DFT results

According to r2SCAN ΔSCF on r2SCAN+rVV10 geometries, a C atom (in C12H16HfN; bonded to 3 C and Hf; one of 2 alike) of the adsorbed product of the step O-Hf(MeCp)2(OMe)* + NH3 → O-Hf(MeCp)2(NH2)* + MeOH (earlier: Hf(MeCp)2Me(OMe) binds at O-H and loses Me as CH4) on (101) face of alpha-cristobalite SiO₂ carrying 4.9 hydroxyls per square nanometre as single silanols (areal coverage of 0.61 per square nanometer) (remark: not checked against measurements; the product may have lower forms) has a core-level C 1s binding-energy shift (relative to C bonded to 3 C and Hf in gaseous Hf(MeCp)2Me(OMe)) of 0.47 eV, an initial-state part of the C 1s shift (relative to C bonded to 3 C and Hf in gaseous Hf(MeCp)2Me(OMe)) of 0.96 eV and a final-state (screening) part of the C 1s shift (relative to C bonded to 3 C and Hf in gaseous Hf(MeCp)2Me(OMe)) of -0.49 eV.
According to PBEsol ΔSCF on r2SCAN+rVV10 geometries, a C atom (in C8H10O2Ru; bonded to 3 H and C; one of 2 alike) of the adsorbed product of the step Ru(dmbd)(CO)3 → Ru(dmbd)(CO)2* + CO* (dmbd = 2,3-dimethylbutadiene) on clean Ru(0001) (areal coverage of 0.99 per square nanometer) (remark: not checked against measurements; the product may have lower forms; a charge-transfer final state, so the main line may lie higher) has a core-level C 1s binding-energy shift (relative to C bonded to 3 H and C in gaseous Ru(dmbd)(CO)3, after adding the adsorbate-free surface's work function) of -1.23 eV.
According to r2SCAN ΔSCF on r2SCAN+rVV10 geometries, a C atom (in C2H6HfN; bonded to 3 H and N; one of 2 alike) of the adsorbed product of the step O-H* + (O)2Hf(NMe2)2* → (O)3Hf(NMe2)* + HNMe2 (earlier: Hf(NMe2)4 binds at O-H and loses NMe2 as HNMe2, then the grafted group loses NMe2 as HNMe2 to another O-H) on hydroxylated monoclinic HfO2(-111), with 2.3 terminal OH and 2.3 bridging OH per nm² (coverage 0.76 per nm²) (remark: not checked against measurements; the product may have lower forms) has a C 1s CLS vs. the C site with one N and 3 H as bonded neighbours in gas-phase TDMAHf of -0.53 eV, an initial-state contribution to ΔCEBE(C 1s) w.r.t. C bonded to 3 H and N in an isolated Hf(NMe2)4 molecule of 0.09 eV and a final-state (FS) term of the C 1s CLS vs. C coordinated by 3 H and N in a free TDMAH molecule of -0.62 eV.
According to HSE06 ΔSCF on r2SCAN+rVV10 geometries, a C atom (in C5H9N2, which has no bond to the surface; bonded to H and 2 N) of reacted 1,3-dimethylimidazol-2-ylidene (turned into C5H9N2 (with H from the slab, with no bond to the surface)) on Si(100)-(2×1):H,OH with one of each on every dimer and all OH along the same edge of the row (areal coverage of 0.85 per square nanometer) (remark: not checked against measurements; other products may be lower; less sure, as electrons probably drifted into a level that the hole pulls down) has a core-level C 1s binding-energy shift (relative to C bonded to 2 N in gaseous IMe) of 1.84 eV.
At the PBEsol ΔSCF on r2SCAN+rVV10 geometries level, a C atom (bonded to H and 2 O) of intact adsorbed HCOOH on amorphous Al₂O₃ bearing 7.2 fluorine atoms per square nanometer (areal coverage of 0.90 per square nanometer) (remark: not checked against measurements; one small patch, and a learned potential made the glass; the surface is metastable, as it has a lower form; less sure, as electrons probably drifted into a level that the hole pulls down) shows a C 1s XPS chemical shift with respect to C bound to H and 2 O in gas-phase HCOOH of 0.80 eV.
At the RPBE ΔSCF on r2SCAN+rVV10 geometries level, a C atom (bonded to H, 2 C and Co; one of 5 alike) of intact adsorbed CoCp(CO)2 on Mo(110), with half a layer of O in threefold hollows (2×1) (coverage 0.89 per nm²) (remark: not checked against measurements) shows a core-level C 1s binding-energy shift (relative to C bonded to H, 2 C and Co in gaseous CoCp(CO)2, after adding the adsorbate-free surface's work function) of -1.42 eV.